DFT results

VTaC2 in R-3m, +3% biaxial strain in the (10-10) plane by PET-OMAD-S (machine-learned potential) → E(ε) − E(0) 29.00 meV per atom, average in-plane stress (tensile positive) 15.44 GPa
C15 ZrFe2 in Fd-3m, ε = -2.25% along [110], all other strain components zero by MACE-MPA-0 (machine-learned potential) → E(ε) − E(0) 6.046 meV per atom, applied uniaxial stress (σ > 0 for tension) -5.893 GPa
tetradymite-type Sb2SeTe2 in R-3m, +3.6% uniaxial strain parallel to [0001] by r2SCAN+D3(BJ) → E(ε) − E(0) 2.842 meV per atom, applied uniaxial stress (σ > 0 for tension) 0.836 GPa
ordered Mg0.25Zn0.25Cd0.5O in Cmc2_1, -3.6% equibiaxial strain in (010) by r²SCAN → E(ε) − E(0) 13.69 meV per atom, average in-plane stress (tensile positive) -4.170 GPa
Ga5AlN6 in P3m1, -3.6% equibiaxial strain in (10-10) by SevenNet-0 (machine-learned potential) → E(ε) − E(0) 32.45 meV per atom, average in-plane stress (tensile positive) -12.85 GPa
stannous oxide (SnO), 2D sheet, both in-plane lattice constants changed by +4% by GGA-PBEsol → E(ε) − E(0) 23.62 meV per atom, mean in-plane 2D stress (positive = tensile) 2.539 N/m
TaSi5C6 in P3m1, +2% equibiaxial strain in (0001) by PET-OMat-S (machine-learned potential) → E(ε) − E(0) 13.29 meV per atom, average in-plane stress (tensile positive) 9.164 GPa
Y3Sc2AlN6 in Cm, -0.8% equibiaxial strain in (100) by GGA-PBEsol → E(ε) − E(0) 2.056 meV per atom, average in-plane stress (tensile positive) -3.246 GPa
GaAlSb2 in Cm, -1.5% uniaxial strain along [010] by PET-OMat-S+D3(BJ) (machine-learned potential) → E(ε) − E(0) 1.719 meV per atom, applied uniaxial stress (σ > 0 for tension) -1.249 GPa
ordered Na0.5Li0.5IrO2 in P2/m, +2.4% equibiaxial strain in (010) by SevenNet-0 (machine-learned potential) → E(ε) − E(0) 3.897 meV per atom, average in-plane stress (tensile positive) 2.127 GPa
Ti5Mo2C3N4 in Imm2, +3% equibiaxial strain in (100) by GGA-PBEsol → E(ε) − E(0) 31.95 meV per atom, average in-plane stress (tensile positive) 16.86 GPa
hexagonal gallium(III) nitride, +0.8% equibiaxial strain in (11-20) by PET-MAD-S 1.6+D3(BJ) (machine-learned potential) → E(ε) − E(0) 1.804 meV per atom, average in-plane stress (tensile positive) 3.147 GPa
ordered GaTe0.25Se0.75 in P3m1, shear strain of +1.5% between the [1-100] and [0001] directions by PET-OMat-S+D3(BJ) (machine-learned potential) → E(ε) − E(0) 0.155 meV per atom, shearing stress 0.131 GPa
WCr2Si6 in C222, biaxially strained by +2% in the (001) plane, cell otherwise fixed by MACE-MPA-0+D3(BJ) (machine-learned potential) → E(ε) − E(0) 16.70 meV per atom, average in-plane stress (tensile positive) 10.38 GPa
carbon (C), 2D sheet, both in-plane lattice constants changed by -1.2% by r²SCAN → E(ε) − E(0) 10.65 meV per atom, mean in-plane 2D stress (positive = tensile) -5.468 N/m
Na4SeSO8 in F222, ε = -3.6% along [100], all other strain components zero by r2SCAN+D3(BJ) → E(ε) − E(0) 5.134 meV per atom, applied uniaxial stress (σ > 0 for tension) -3.735 GPa